Computed values

Calculations on Sr₃RuFe₂O₉ (P3̄m1) ((112̄0) biaxial strain, ε_∥ = +1%, ε_⊥ = 0) with PBEsol yield a net spin moment of 0.7 μ_B/atom.